Calculated properties

At the B3LYP level, ScInGaN3 [Imm2, orthorhombic] (+2.4% biaxial (001) strain at constant perpendicular cell length) shows a calculated band gap of 2.5 eV.